First-principles data

(111) ThTl$_{3}$ surface (Pm$\bar{3}$m), 5.5-Å-thick slab; r²SCAN; work function 3.55 eV
Sn4S4Te3Se (P3m1), sheet, 2 layers; PBEsol+D3 (remark: doubtful); work function 4.88 eV
WReS$_{3}$Te (P2$_{1}$/m), 2D form, 1-layer; r²SCAN (remark: doubtful); work function 4.83 eV
TaGeSi (P3212), (0001) surface, 11.1 Å film; optB88-vdW; work function 4.48 eV
K (Im-3m), (001) surface, 10.4 Å film; r²SCAN; work function 2.24 eV [measured: K (bcc, Im-3m): work function 2.24 eV]
fluorite-type CoSi2 (Fm-3m), (111) surface, 15.4 Å film; PBEsol; work function 5.15 eV [measured: CoSi2 (Fm-3m): work function 4.4 eV]
elemental phosphorus (P), $\mathrm{Sn_{P}}$ defect in a sheet, sublattice concentration 1/32; r²SCAN (remark: doubtful); work function 6.03 eV
ScVTe$_{10}$ (Amm2), 2D form, 1-layer; LDA (remark: doubtful); work function 4.93 eV
Sn$_{3}$Ge$_{3}$H$_{2}$, 2D form; PBE; work function 4.03 eV
(111) antifluorite diberyllium boride surface (Fm$\bar{3}$m), 10.6-Å-thick slab; PBEsol+D3(BJ); work function 4.61 eV
HfNi2Sb (P63/mmc), (10-10) surface, 11.0 Å film; RPBE; work function 3.18 eV
(110) TiTaSi$_{4}$ surface (F222), 8.3-Å-thick slab; PBEsol; work function 4.27 eV